P-site vacancy close to the Al2O3/InP(001) interface (In-terminated substrate), 1.9 Å into the InP from interface 2, the lower cation-terminated (001) face of InP against Al2O3, at a site bonded to 4 In by HSE06 hybrid DFT (remark: one site in one model; one charge is only metastable; this method missed its lab check; includes rebonding) -> vertical trap level above EV of InP, charge state -2 → -1 1.31 eV, reorganization energy in the final charge state, q = -2 → -1 0.48 eV, configuration-coordinate difference ΔQ between the -1 and -2 charge states 18.9 amu^½ Å
bare, unpassivated (001) surface of the monoclinic polymorph of HfO2, surface Hf atom (bonded to 4 O, and to 5 C of the adsorbate; 0.7 Å below the adsorbate-free surface's top heavy atom) beside intact adsorbed Ru(EtCp)2, coverage 0.95 × 10¹⁴ cm⁻² by HSE06 ΔSCF on r2SCAN+rVV10 geometries (remark: its lab check passed, but had no case like this; the surface is metastable, as it has a lower form; partly dissociated, with a bond stretched by over 18%; its calibration, in a metal, may not carry over; a bond of the surface opens; less sure for a transition metal in a compound) -> binding energy Eb of the hafnium 4f7/2 level with respect to the vacuum level of the surface without adsorbates (calibrated to one measured line) 21.82 eV
Ta at the coincidence interface of Rh(111) with Ta-terminated WC-type TaN(0001), substituting on the most open Rh site, one solute atom per 1.00 nm², matched at 16:13 surface cells, rotated by 13.9°, TaN strained by 1.5% and 1.5% by r2SCAN meta-GGA (remark: not checked against measurements; an idealized interface, with no sites tried inside the TaN) -> segregation energy relative to a substitutional site in bulk Rh (negative = favorable segregation) 1.39 eV
baddeleyite (zirconium oxide), Cl(O)-Y(Zr), charge +1, spin 1/2, on the O site with 3 Zr at a mean 2.09 Å, about C1 symmetry, nucleus: Zr with 7 O at 2.04 to 2.28 Å, 2.21 Å from the atom with the most spin by r2SCAN on HSE06 geometries (remark: this charge is never the stable one; the isotropic part lacks core polarization; in a test radical the isotropic part was over 25% off the all-electron value) -> anisotropic component (A∥ − A_iso)/2 of the ⁹¹Zr hyperfine tensor 0.48 MHz
amorphous indium zinc oxide with an atomic In:Zn ratio of 1:3, O atom (bonded to 4 Zn; 3.85 Å from the defect) at interstitial H (charge +1; as a hydroxyl; nearest metals Zn at 2.3 Å, In at 2.5 Å, In at 2.5 Å, In at 2.7 Å and In at 2.8 Å) by HSE06 on r2SCAN geometries (remark: such values missed their lab check; a learned potential made the glass) -> ¹⁷O quadrupole coupling constant (C_Q) 1.58 MHz
hexagonal tungsten monocarbide (P-6m2, No. 187), Ga(C) center by PBEsol on r2SCAN geometries (remark: not checked against measurements) -> defect formation energy of dissolved Ga, carbon chemical potential from diamond, Ga from its bulk 5.81 eV
amorphous InGaZnO4 quenched at 3 K/ps, O atom (bonded to 2 In and 2 Zn; 2.63 Å from the defect) at an O vacancy holding two H (charge +2; as one H on metal and a hydroxyl; the missing O was bonded to 2 In and 2 Zn; nearest metals In at 2.1 Å, In at 2.1 Å, Zn at 2.2 Å, Zn at 2.5 Å and Ga at 3.4 Å) by r2SCAN meta-GGA (remark: such values missed their lab check; a learned potential made the glass; the sign means little, as η is near 1) -> ¹⁷O quadrupole coupling constant (C_Q) 1.59 MHz, EFG asymmetry parameter η 0.92
amorphous In-Ga oxide (In:Ga = 1:1), O atom (bonded to 1 In and 2 Ga; to 1 In and 3 Ga without the defect; 2.60 Å from the defect) at an O vacancy (charge +2; the missing O was bonded to 2 In and 2 Ga; nearest metals Ga at 2.0 Å, Ga at 2.1 Å, In at 2.4 Å, In at 2.5 Å and Ga at 3.2 Å) by r2SCAN meta-GGA (remark: such values missed their lab check; a learned potential made the glass) -> ¹⁷O quadrupole coupling constant (C_Q) 4.90 MHz, EFG asymmetry parameter η 0.46
amorphous gallium zinc oxide with an atomic Ga:Zn ratio of 2:1, Zn atom (bonded to 4 O; 3.95 Å from the defect) at interstitial H (charge -1; as H on metal; nearest metals Ga at 1.6 Å, Zn at 2.1 Å, Ga at 2.3 Å, Ga at 2.9 Å and Ga at 3.1 Å) by r2SCAN meta-GGA (remark: such values missed their lab check; a learned potential made the glass; usually not the lowest form at this charge; includes a lasting rearrangement of the glass) -> ⁶⁷Zn quadrupolar coupling constant C_Q 11.2 MHz, EFG asymmetry parameter η 0.56
Ta in place of one Mo atom in the top plane of the Mo(111) surface by r2SCAN+rVV10 on rescaled rev-vdW-DF2 geometries (remark: the same calculation in rev-vdW-DF2 missed its lab check on pure metals) -> E_sub (Ta replacing Mo, solid Ta and Mo as references) -0.17 eV, E_segr from a like site at 5.2 Å depth to this site (negative if exothermic) 0.22 eV
interstitial oxygen near the interface between Si4O5N2 and Si(001), 1.4 Å into the Si from interface 1, bonded to 2 Si at charge 0 by HSE06 hybrid DFT (remark: one site in one model; shallow levels aren't counted; the defect moves or rebonds away from this site) -> thermodynamically stable charge state across the entire band gap of Si 0.00 e
aqueous species Cr(C3H2O4)2(H2O)2⁻, octahedral, quartet, ligand bound by 4 carboxyl O; ligand, in any protonation state: malonate by ωB97M-V/SMD//B3LYP-D4 with no outer waters -> Wiberg bond order, Cr–carboxyl O (minimum) 0.42, highest Cr–O(carboxyl) Wiberg bond order 0.46, Wiberg bond index for Cr–O(aqua) 0.27